Calculated properties

We ran BEEF-vdW on Ta11W (Cmmm, No. 65) (ε_biax = +1.5% in the (001) plane) and found that its near-Fermi-level density of states (DOS, window half-width ≈ 0.4 eV) is 1.253 states/eV per atom.
When Sb4S3 (R-3m, No. 166) (ε_biax = -1% in the (0001) plane) is calculated with rev-vdW-DF2, the near-Fermi-level density of states (DOS, window half-width ≈ 0.4 eV) is 0.133 states/eV per atom, the strain energy per atom is 1.463 meV per atom and the average in-plane stress (tensile positive) is -0.895 GPa.
When Mn2B (Fddd, No. 70) is calculated with rVV10, the near-Fermi-level density of states (DOS, window half-width ≈ 0.4 eV) is 0.994 states/eV per atom.
When Sc8AsP5Se2 (Immm, No. 71) (fixed Sc8AsP5S2 cell) is calculated with GGA-PBEsol, the near-Fermi-level density of states (DOS, window half-width ≈ 0.4 eV) is 0.244 states/eV per atom.
When TaHf7N4 (P3m1, No. 156) is calculated with r2SCAN+rVV10+SOC, the near-Fermi-level density of states (DOS, window half-width ≈ 0.4 eV) is 0.522 states/eV per atom.
When CuAsTe (Pbcn, No. 60) is calculated with rev-vdW-DF2, the near-Fermi-level density of states (DOS, window half-width ≈ 0.4 eV) is 0.215 states/eV per atom.
We ran optPBE-vdW on Lu9ZnGa2 (Cmmm) and found that its near-Fermi-level density of states (DOS, window half-width ≈ 0.4 eV) is 1.013 states/eV per atom.
When La3Sc3P2As3Sb (Cm) is calculated with HSE, the near-Fermi-level density of states (DOS, window half-width ≈ 0.4 eV) is 0.088 states/eV per atom.